First-principles data

| formula | space group | case | functional | remark | result |
|---|---|---|---|---|---|
| Li | - | (0001) film, about 10 Å thick, with Sc for the outermost Li | LDA | - | density of states within about 0.2 eV of the Fermi energy 1.365 states/eV per atom |
| PtZrGe2 | Pmn21, orthorhombic | (010) facet, film 12.5 angstroms in thickness | PBEsol | doubtful: it includes the strain energy of another functional's geometry | E_surf 1.3 J/m2 |
| ordered W0.5Mo0.5GeSi | C2/m, monoclinic | (110) facet, film 6.1 angstroms in thickness | PBE | - | electron work function 4.9 eV |
| Cs3HF2 | Immm, orthorhombic | - | SCAN | - | theoretical E_g (direct) 3.774 eV |
| ordered Mg0.5Zn0.5Al2Se4 | F-43m, cubic | - | SevenNet-l3i5 (machine-learned potential) | - | VRH shear modulus G 26.84 GPa; Hill Young's modulus E_H 71.06 GPa; max. Γ phonon freq. (computed cell) 379.3 cm^-1; mixing energy relative to ZnAl2Se4 and MgAl2Se4 in the Fd-3m structure -0.080 meV per atom; Poisson's ratio (Voigt–Reuss–Hill average) 0.324; longitudinal wave speed c_L in a polycrystal 4.833 km/s |
| BiSbSeTe2 | - | neutral Se-on-Sb antisite in a sheet, 20-atom cell | PBEsol | doubtful | total spin magnetic moment of the cell 0.333 Bohr magnetons; maximum atom-resolved spin moment 0.062 Bohr magnetons |
| Ga4TeSeS2 | - | sheet | r2SCAN | - | VBM depth below vacuum 5.9 eV |
| ordered Ge0.125Si0.875C | R3m, rhombohedral | C-site N (NC) (site 2 of 8), 4.17% N-doped | PBE | doubtful | total spin magnetic moment of the cell 0.350 Bohr magnetons; maximum atom-resolved spin moment 0.017 Bohr magnetons |